DFT results

Calculations on MoNi₁₄Ga (No. 123) with r2SCAN meta-GGA yield an electrons per atom (filled shells, Ga 4p) of 2.7 and a band centre from the Fermi level (filled shells, Ga 4p) of -4.53 eV. With r2SCAN meta-GGA, we obtain for Sc₃Hf₅As₈ (No. 166) a colour CIELAB (L*) of 66, a colour CIELAB (a*) of 0.00, a colour CIELAB (b*) of -3 and a colour CIELAB (C*) of 3. Calculations on C₁₅H₁₅CuNO₅ (No. 4) with r²SCAN+rVV10 yield an electron density of states mass of 12 m_e, an effective density of conduction states at 300 K of 1.1e+21 per cm³, a distance to the next conduction band of its spin of 0.00 eV, a distance to the conduction bottom of the other spin of 0.77 eV, a hole mass of 21 m_e and a hole density of states mass of 10 m_e. With r2SCAN meta-GGA, we obtain for GaTa(PO₄)₂(SO₄) (No. 9) an electron density of states mass of 4.8 m_e, an effective density of conduction states at 300 K of 2.7e+20 per cm³, a distance to the next conduction band of 0.07 eV, a hole mass of 5.4 m_e, a hole density of states mass of 7.8 m_e and an effective density of valence states at 300 K of 5.4e+20 per cm³.